formula	space group	system	method	remark	result
amorphous In-Ga-Zn oxide (In:Ga:Zn = 3:2:1)	-	O atom (bonded to 3 In and 1 Ga; 2.41 Å from the defect) at an O vacancy (charge 0; the missing O was bonded to 3 In and 1 Ga; nearest metals Ga at 1.6 Å, In at 2.0 Å, In at 2.6 Å, In at 2.6 Å and In at 3.6 Å)	r²SCAN	not checked against measurements; a learned potential made the glass; with the core hole its sign may differ	initial-state O 1s binding-energy shift (relative to its element's mean in the defect-free film) 0.61 eV; initial-state O 1s binding-energy shift (relative to the same atom without the defect) 0.30 eV
CoSi2	Fm-3m	cleavage through a sheet of Cr on Co sites in the (111) plane, fluorite-type structure, 2.05 Cr per nm² or 1 per 4 primitive cells of the plane, neutral cell, cut between atomic planes 1.53 Å apart, with Si outermost on both sides	PBEsol on rescaled r2SCAN geometries	not checked against measurements	change in the relaxed work of separation per Cr atom (its segregation energy from the crystal to the new surface, negative if it embrittles) -0.40 eV; relative change in the relaxed work of separation (from the pure crystal's) -3.8 %; relaxed work of separation (both faces together) 3.29 J/m²
a Ge vacancy near the interface of SiO2 on relaxed Si0.25Ge0.75(001)	-	9.0 Å into the Si0.25Ge0.75 from interface 2, at a site bonded to 3 Ge + 1 Si	TASK	one site in one model; not converged with the cell's size; the same calculation in HSE06 missed its lab check	effective correlation energy U (charge -3) 0.43 eV
pristine Cu(111)	-	N atom (bonded to C and Mo, and to Cu of the surface) of intact adsorbed Mo(NtBu)2(NMe2)2, coverage 0.67 per nm²	r2SCAN on r2SCAN+rVV10 geometries	-	Bader charge of N (ground state) -1.10 e; Bader charge of N (with the core hole, counting its charge) -1.10 e; adsorbate's gain of Bader electrons with the core hole (which overstates the charge transfer) 0.79
gas-phase silylation Ni(Me-amd)2 + Si2H6 → Ni(Me-amd)(SiH3) + SiH3N(C(CH3)(NCH3))(CH3)	-	Me-amd: N,N'-dimethylacetamidinate	ωB97M-V//ωB97X-D3(BJ)	not checked against measurements; spin-contaminated; a far lower saddle may exist	transition-state enthalpy at 298 K (relative to the separated reactants, singlet path, step 1 of 2) 62.1 kJ/mol
the gas-phase oxidative addition RhH(CO)3 + HBr → RhH2Br(CO)3	-	-	CCSD(T)//ωB97X-D3(BJ)	the same calculation in ωB97M-V missed its lab check on transition metals' reaction enthalpies	reaction enthalpy at 298 K -61.0 kJ/mol
a-In–Ga–Zn–O with cation ratio In:Ga:Zn = 2:1:3	-	Zn atom (bonded to 4 O at 1.90 to 2.02 Å) (the lower in coupling of 2 such), defect-free, quenched sample 3	LAK on r2SCAN geometries	such values missed their lab check; a learned potential made the glass	quadrupole coupling C_Q of ⁶⁷Zn -19.7 MHz
bare Mo(110) surface	-	band of the antisymmetric C-H stretch of CH3 bonded to C (mixed with the C-H stretch of CH bonded to two C and two Mo; one mode per cell) at the reacting site after the step Pt(MeCp)Me3 → Pt(MeCp)Me2* + Me*, 1.1 nm² cell	rev-vdW-DF2	such values missed their lab check in r2SCAN+rVV10; other bonds also changed, which the equation doesn't show; the product may have lower forms	harmonic wavenumber 2999 cm-1
Hf on Si's site near the interface of SiO2 on Si3N4	-	1.3 Å into the amorphous SiO2 from interface 2, at a site bonded to 1 N + 3 O	TASK	one site in one model; shallow levels aren't counted	stable charge across the gap of amorphous Si3N4 0.00 e
In-Zn-O in the amorphous phase (In:Zn at. ratio 1:2)	-	84 O atoms, defect-free, quenched sample 7	r²SCAN	not checked against measurements; a learned potential made the glass	mean initial-state O 1s binding-energy shift (of the 7 bonded to 4 Zn, relative to the mean of all) -0.01 eV
atomic Al adsorbed on Al-terminated Al3Ta(110) precovered with 17.2 Al per nm²	-	1.4 nm² cell	rev-vdW-DF2	-	net Bader charge on the adsorbate 0.06 e; work function change on adsorption 0.00 eV; highest harmonic wavenumber of the adsorbate 182 cm-1
As₂Se₃ glass	-	one N2 molecule, at one cell's lowest site, centred 2.93 Å from the nearest atom of the undisturbed glass, closest contact N to Se 3.33 Å	r2SCAN on r2SCAN+rVV10 geometries	not checked against measurements; a learned potential made the glass	solution energy (from the free gas, negative if bound) 0.08 eV
gas-phase dissociative ionization e⁻ + Ru(CO)₄(py) → Ru(CO)₄⁺ + pyridine + 2 e⁻	-	py: pyridine	ωB97M-V//ωB97X-D3(BJ)	not checked against measurements; far from the other functionals	thermochemical threshold energy at 0 K 8.17 eV
2×1 reconstructed (001) surface of 3C-SiC covered with H	-	neutral N atom on Si's site, 1.52 nm² cell	r2SCAN+rVV10	-	mean length of the N atom's bonds to the host (in the top atomic layer, without that site's H) 1.66 Å
c-In₂O₃	-	complex formed by a Mg dopant on an In site and F at an interstitial site, charge -1, spin 1/2, on the In site with 6 O at a mean 2.18 Å, about C1 symmetry, nucleus: In with 6 O at 2.15 to 2.28 Å and 1 F at 2.16 Å, 2.18 Å from the atom with the most spin	HSE	a lower, rearranged state exists; the isotropic part lacks core polarization	isotropic ¹¹⁵In hyperfine coupling a -80.4 MHz; axial ¹¹⁵In hyperfine coupling b (A∥ = a + 2b) -1.70 MHz
CHCHCC* dissociation to CCHCC* + H* on the RuAl(110) surface exposing both Al and Ru	-	-	harmonic transition-state theory on optB88-vdW//rev-vdW-DF2	the same calculation in rev-vdW-DF2 missed its lab check on barriers	log10 of the forward rate constant in s⁻¹ (200 °C) 5.7; log10 of the forward rate constant in s⁻¹ (300 °C) 7.0; log10 of the forward rate constant in s⁻¹ (400 °C) 8.0; log10 of the backward rate constant in s⁻¹ (300 °C, per site at unit coverages) 6.9
solid B3N3Cl6 (SMILES ClB1N(Cl)B(Cl)N(Cl)B(Cl)N1Cl)	-	molecular crystal, space group R3, 1 formula unit per primitive cell	r2SCAN-D4//rev-vdW-DF2	the same calculation in rev-vdW-DF2 missed its lab check on differences between like compounds	static sublimation energy (no vibrations) 95.2 kJ/mol; sublimation enthalpy at 298 K 90.4 kJ/mol; D4 dispersion part of the static sublimation energy 56.3 kJ/mol
amorphous MgAl2O4	-	one Ne atom, at one cell's bottleneck, in a ring of 5 Al and 5 O atoms, centred 1.16 Å from the nearest atom of the undisturbed glass, closest contact Ne to Al 2.15 Å	transition-state theory on r2SCAN+rVV10	not checked against measurements; a learned potential made the glass; bonds of the glass change; uncertain by an order of magnitude or more; a real film may be far more permeable	log10 of the permeability in mol/(m s Pa) (that cell's, dilute gas, 25 °C) -63.1; log10 of the permeability in mol/(m s Pa) (that cell's, dilute gas, 200 °C) -45.0; log10 of the permeability in mol/(m s Pa) (that cell's, dilute gas, 400 °C) -35.8
clean β2(2×4)-reconstructed GaAs(001)	-	neutral Sn atom on Ga's site, 2.55 nm² cell	r2SCAN+rVV10	the reference has a trapped carrier, so it depends on that one's depth	mean length of the Sn atom's bonds to the host (in the second atomic layer (a fourfold site)) 2.65 Å; mean length of the Sn atom's bonds to the host (in the second atomic layer (a threefold site)) 2.66 Å; mean length of the Sn atom's bonds to the host (in the fourth atomic layer) 2.73 Å; mean length of the Sn atom's bonds to the host (in the sixth atomic layer) 2.61 Å
AsGa	-	complex formed by a Mg dopant on a Ga site and a N dopant on an As site, in its lowest form at each charge	HSE	-	change in formation energy at a hydrostatic volume change of -1.5% (charge -1, Fermi level at the valence band top) -170 meV; change in formation energy at a hydrostatic volume change of +1.5% (charge -1, Fermi level at the valence band top) 160 meV; change in formation energy at -2% biaxial strain in the (001) plane in the most favourable orientation (charge -1, Fermi level at the valence band top) -358 meV; change in formation energy at +2% biaxial strain in the (001) plane in the most favourable orientation (charge -1, Fermi level at the valence band top) 93 meV; change in formation energy at -1% strain under uniaxial stress along [110] in the most favourable orientation (charge -1, Fermi level at the valence band top) -134 meV; change in formation energy at +1% strain under uniaxial stress along [110] in the most favourable orientation (charge -1, Fermi level at the valence band top) 16 meV
Ti	No. 194	interstitial Cr diffusion	PBEsol on r2SCAN geometries	not checked against measurements; a lower path may be missing; activation energies built on it missed their lab check	migration barrier (along [001]) 0.13 eV
a-In–Ga–Zn–O with cation ratio In:Ga:Zn = 2:3:1	-	In atom (bonded to 6 O; 3.89 Å from the defect) at interstitial H (charge -1; as H on metal; nearest metals Zn at 1.6 Å, Zn at 1.8 Å, In at 2.6 Å, Ga at 3.1 Å and Ga at 3.4 Å)	HSE06 on r2SCAN geometries	such values missed their lab check, which had only other elements; a learned potential made the glass; usually not the lowest form at this charge; includes a lasting rearrangement of the glass	quadrupole coupling C_Q of ¹¹⁵In -96 MHz
OH-covered wurtzite ZnO(0001) with 5.6 bridging OH groups per nm²	-	reaction O-InMe(dmp)* + H2O → O-In(OH)(dmp)* + CH4 (co-reactant's ligand exchange; following O-H* + InMe2(dmp) → O-InMe(dmp)* + CH4; the grafted In is bonded to one O and one OH of the surface; dmp = 3-dimethylaminopropyl), 1.08 nm² cell	HSE06-D3(BJ)//r2SCAN+rVV10	not checked against measurements; other bonds change too; the polar slab has an unscreened field; the reference surface relaxed to a lower form	reaction energy (from the separated reactants to the separated products) -0.47 eV; reaction energy (from the separated reactants to the adsorbed products, before desorption) -0.52 eV; desorption energy of the gaseous product 0.05 eV
wurtzite AlN	P63mc	Ti on Al's site next to Zr on Al's site, charge +1, spin 1/2, about Cs symmetry, nucleus: N with 3 Al at 1.88 to 1.93 Å, 1 Ti at 2.05 Å and 1 Zr at 2.87 Å, 2.05 Å from the atom with the most spin	DD-PBE0 on HSE06 geometries	-	isotropic ¹⁴N hyperfine coupling a -2.50 MHz; axial ¹⁴N hyperfine coupling b (A∥ = a + 2b) 1.88 MHz; quadrupole coupling eQVzz/h of ¹⁴N -0.65 MHz; net spin on the atom (in its Voronoi cell) 0.041 electrons